Calculated properties

formula  case  method  remark  total energy referenced to the bulk P42/mnm rutile phase and isolated H2O molecules (T = 0 K) [meV per cation]  energy of the parent bulk crystal relative to bulk rutile (P42/mnm) [meV per cation]
anatase TiO2 (112) (bulk I41/amd, free-standing slab, 6 cation layers)  H2O uptake: 3 per 29 Å² per face  r²SCAN+rVV10  not checked against measurements; these methods wrongly put other TiO2 phases below rutile  -207.2  -4.3